Simulation summary

HSE12s predicts that MgScSe2 in P-3m1 has a density of states within about 0.4 eV of the Fermi energy of 0.293 states/eV per atom. MS1 gives the Br_S defect (site 6 of 10) in ZrTi2Sn2S10 in P3m1 (1 in 30) (remark: doubtful: the moment doesn't fit the electron count, so bands are partly filled on this k-mesh) a calculated largest gap near E_F of 0.499 eV and a calculated energy separation between the highest filled and lowest empty states of 0.000 eV. HSE06+D3(BJ) gives TaSe2 in Cmce a density of states within about 0.4 eV of the Fermi energy of 0.565 states/eV per atom. r2SCAN meta-GGA gives Rb2TiSb2 in Ibam a m_h* (harmonic average over directions) of 0.354 m0. PET-OMAD-S (machine-learned potential) predicts that NbRu5Al4 in P4/mmm has a lowest Γ-point phonon frequency excluding acoustic modes (imaginary reported as negative) of 75.41 1/cm. r2SCAN meta-GGA predicts that the (10-10) surface of NbTi2C3 in P-3m1 (8.0 Å film) has a mean NN distance of 2.059 Å, a film thickness measured between the outermost atomic centers of 6.845 Å and a minimum atomic pair distance r_min of 1.991 Å. DFT (PBEsol) predicts that Yb9Si13Ge2 in R3 (far pair) has a pair association energy (negative favors association) of 0.010 eV. HSE06 hybrid DFT gives the Se_P defect (next to 6 Ti) in HfTi3As2P2 in P3m1 (1 in 8) a density of states within about 0.4 eV of the Fermi energy of 0.271 states/eV per atom.